Within PBEsol+D3(BJ), a (110) thin film of SnSeS (~8 Å thick ({100} of the parent cubic lattice), outermost S replaced by Te) is found to have a computed E_g^dir of 0.410 eV.